Within DFT (LDA), NiFe (space group P-6m2) is found to have a density of states N(E) averaged over approximately E_F ± 0.2 eV of 1.148 states/eV per atom, a mean magnitude of the group velocity on the Fermi surface of 2.852 10⁵ m/s, a spin polarization ratio near the Fermi energy of -27.56 % and a maximum spin magnetic moment on a single atom of 2.176 μ_B. Experimentally, Fe0.5Ni0.5 (alloy, Fm-3m) has an ordered moment of 2.54 μB (single crystal, for Fe, 300 K, disordered, neutron scattering).
LaYTe6 (space group Amm2) was studied in PBE+D3(BJ) (remark: doubtful), where its density of states N(E) averaged over approximately E_F ± 0.2 eV equals 0.250 states/eV per atom.
B31 nickel monosilicide was studied in DFT-PBEsol (remark: doubtful), where its density of states N(E) averaged over approximately E_F ± 0.2 eV equals 0.240 states/eV per atom.
Within PBEsol+SOC, the (0001) facet of rhombohedral elemental bismuth (7.8 Å thin film) (remark: doubtful) is found to have a density of states N(E) averaged over approximately E_F ± 0.2 eV of 0.169 states/eV per atom.
orthorhombic platinum monogermanide was studied in DFT-PBEsol, where its density of states N(E) averaged over approximately E_F ± 0.2 eV equals 0.246 states/eV per atom.
Within DFT-PBEsol, the (101) facet of CoNiSi4 (space group P4/mmm) (9.2 Å thin film) is found to have a density of states N(E) averaged over approximately E_F ± 0.2 eV of 0.220 states/eV per atom.
A freestanding sheet of NbSTe (space group R3m) (4-layer-thick film) was studied in optB86b-vdW, where its density of states N(E) averaged over approximately E_F ± 0.2 eV equals 1.013 states/eV per atom.
Within DFT-PBEsol, a slab cut parallel to the (110) plane of cobalt metal (thickness ~9 Å, Fe replacing the outermost Co atoms) is found to have a density of states N(E) averaged over approximately E_F ± 0.2 eV of 1.075 states/eV per atom, a spin polarization ratio near the Fermi energy of -70.32 % and a maximum spin magnetic moment on a single atom of 2.853 μ_B.
The (001) surface of bcc Fe (space group Im-3m) (14.2 Å film) was studied in DFT-PBEsol, where its density of states N(E) averaged over approximately E_F ± 0.2 eV equals 1.168 states/eV per atom, its spin polarization ratio near the Fermi energy equals 3.76 % and its maximum spin magnetic moment on a single atom equals 2.943 μ_B.
Within vdW-DF-cx, Ge2WCrTe6 (space group R3) is found to have a density of states N(E) averaged over approximately E_F ± 0.2 eV of 0.752 states/eV per atom, a spin polarization ratio near the Fermi energy of 4.16 % and a maximum spin magnetic moment on a single atom of 3.250 μ_B.
The (0001) facet of Mn3Sn (space group P63/mmc) (8.6 Å thin film) was studied in DFT-PBE, where its density of states N(E) averaged over approximately E_F ± 0.2 eV equals 1.041 states/eV per atom, its spin polarization ratio near the Fermi energy equals -8.72 % and its maximum spin magnetic moment on a single atom equals 2.810 μ_B.
Within DFT-PBE, the (11-20) facet of NbMoN2 (space group P-6m2) (5.9 Å thin film) is found to have a density of states N(E) averaged over approximately E_F ± 0.2 eV of 0.525 states/eV per atom.
Within BLYP, Fe2CoAl (space group P4/mmm) is found to have a density of states N(E) averaged over approximately E_F ± 0.2 eV of 0.915 states/eV per atom, a mean magnitude of the group velocity on the Fermi surface of 2.494 10⁵ m/s, a spin polarization ratio near the Fermi energy of -59.64 % and a maximum spin magnetic moment on a single atom of 1.976 μ_B.
face-centered cubic platinum was studied in DFT-PBEsol, where its density of states N(E) averaged over approximately E_F ± 0.2 eV equals 1.883 states/eV per atom and its mean magnitude of the group velocity on the Fermi surface equals 4.090 10⁵ m/s.
Within DFT (LDA), the (001) facet of vanadium(IV) oxide(R) (4.2 Å thin film) is found to have a density of states N(E) averaged over approximately E_F ± 0.2 eV of 0.361 states/eV per atom, a spin polarization ratio near the Fermi energy of 91.18 % and a maximum spin magnetic moment on a single atom of 0.792 μ_B.
The (010) facet of LaAu (space group Cmcm) (17.0 Å thin film) was studied in DFT-r2SCAN, where its density of states N(E) averaged over approximately E_F ± 0.2 eV equals 0.823 states/eV per atom.
The (0001) surface of hcp Ag (space group P63/mmc) (14.1 Å film) was studied in DFT (LDA), where its density of states N(E) averaged over approximately E_F ± 0.2 eV equals 0.291 states/eV per atom.
Within DFT-PBEsol, the (11-20) facet of Nb2CN (space group P3m1) (6.5 Å thin film) is found to have a density of states N(E) averaged over approximately E_F ± 0.2 eV of 0.545 states/eV per atom.
Within DFT-PBE, the (11-20) facet of L1₁-ordered PtCu (6.8 Å thin film) (remark: doubtful: the k-mesh, or the interpolation on it, may be too coarse) is found to have a density of states N(E) averaged over approximately E_F ± 0.2 eV of 0.720 states/eV per atom.
Within DFT-PBEsol, the (100) surface of LaCu2Sn2 (space group P4/nmm) (8.9 Å film) is found to have a density of states N(E) averaged over approximately E_F ± 0.2 eV of 0.559 states/eV per atom.
Within DFT-r2SCAN, the (100) facet of NbSiAs (space group P4/nmm) (8.7 Å thin film) is found to have a density of states N(E) averaged over approximately E_F ± 0.2 eV of 0.427 states/eV per atom.
A (11-20) film of Li (about 8 Å thick) was studied in DFT-PBEsol, where its density of states N(E) averaged over approximately E_F ± 0.2 eV equals 0.554 states/eV per atom.
The (10-10) facet of Cu2Al3 (space group P-3m1) (7.2 Å thin film) was studied in DFT-PBE, where its density of states N(E) averaged over approximately E_F ± 0.2 eV equals 0.405 states/eV per atom.
A freestanding sheet of 1T-titanium(IV) selenide (space group P-3m1) (1-layer) was studied in DFT-r2SCAN, where its density of states N(E) averaged over approximately E_F ± 0.2 eV equals 0.250 states/eV per atom.